Calculated properties

We ran DFT-HSE06 on a nearest-neighbor Mg_B–Hᵢ pair in h-BN [#194] (at the measured lattice, charge +1, spin 1/2, about C1 symmetry, nucleus: N with 2 B at 1.41 to 1.42 Å and 1 Mg at 1.96 Å, 2.69 Å from the atom with the most spin) and found that its principal component of A(¹⁴N) with the smallest absolute value is 16.8 MHz, its nitrogen-14 hyperfine interaction tensor eigenvalue with the middle absolute value is 17.7 MHz, its ¹⁴N HFC tensor principal value of greatest magnitude is 52.1 MHz and its core spin-polarisation contribution to the ¹⁴N Fermi contact term is -11.3 MHz.
When Ge–Si bond cleavage in Ge(OH)₃-SiH₃ (a cluster model of SiGe) by HF together with H₃O⁺ in aqueous solution (3 more waters included explicitly, 1 mol dm⁻³ etchant with its components already associated, proceeds associatively, not by the lowest path found) is calculated with PBE0-D3(BJ)/SMD//B3LYP-D4 (remark: this method missed its lab check; ωB97M-V's barriers for Ge and SiGe are far above those from measured etch rates), the maximum Gibbs energy rise from the reactants or any minimum to a later transition state at 25 °C is 193.4 kJ mol⁻¹.
We ran DFT-HSE06 on a nearest-neighbor In_Ge–N_Ge pair in diamond-cubic Ge (at the measured lattice, charge -1, spin 1/2, about C3v symmetry, nucleus: In with 1 N at 2.32 Å and 3 Ge at 2.60 Å, part of the defect, 3.46 Å from the atom with the most spin) (remark: the cell is far too small for this state; sensitive to the k-mesh; rough, as it's sensitive to the k-mesh; the isotropic part lacks core polarization) and found that its smallest-magnitude principal value of the ¹¹⁵In hyperfine tensor is -4.91 MHz, its indium-115 hyperfine tensor eigenvalue with the second-largest absolute value is -30.1 MHz and its largest-magnitude principal value of the ¹¹⁵In hyperfine tensor is -30.1 MHz.
We ran rev-vdW-DF2 on the reaction Mo(PhEt)2(g) → Mo(s) + 2 PhEt(g) (PhEt: ethylbenzene) (remark: this method missed its lab check, putting depositions too far uphill) and found that its reaction energy from total electronic energies is -1.35 eV, its Gibbs free energy change at 200 °C for gaseous reactants and products each at 1 bar is -2.31 eV, its Gibbs free energy change at 300 °C for gaseous reactants and products each at 1 bar is -2.52 eV and its Gibbs free energy change at 400 °C for gaseous reactants and products each at 1 bar is -2.72 eV.
When a Cl atom (in ClMoO2; bonded to Mo; accepting 2 H bonds from N) of the adsorbed product of the step N-H* + MoO2Cl2 → N-MoO2Cl* + HCl on θ-TaN(0001), with a full layer of NH in the places of the next N (adsorption density 1.12 nm⁻²) is calculated with r²SCAN ΔSCF on r²SCAN+rVV10 geometries (remark: its lab check passed, but had no case like this; an idealized termination; the program warned about the relaxation's electronic state; the slab is probably too thin, so it may be 0.4 eV off; the product may have lower forms), the Cl 2p3/2 core-level binding energy relative to EF (calibrated against one experimental peak) is 199.06 eV.
When one Ti adatom on Si(111):F (one F on each surface Si) is calculated with r²SCAN+rVV10 (remark: this method missed its lab check on barriers; the adatom is metastable, as it's lower once it enters or rearranges the surface; it may sink or react before it hops; an idealized termination), the surface migration energy by the hopping mechanism, easiest direction is 0.386 eV.
When gaseous SnF4(SMe2) (name: (dimethyl sulfide)tetrafluorotin) is calculated with binary-encounter-Bethe (BEB) theory on G0W0 levels//ωB97X-D3(BJ) (remark: this method missed its lab check), the maximum total electron-impact ionization cross section is 16.6 Å².
When the Ti_Ga defect in 3C-GaP (charge 0, spin 1/2, about D2 symmetry, nucleus: P with 4 Ga at 2.36 Å, 5.95 Å from the atom with the most spin, mean of 4 alike) is calculated with DFT-HSE06, the integrated spin magnetization in the atom's Voronoi volume is 0.001 electrons.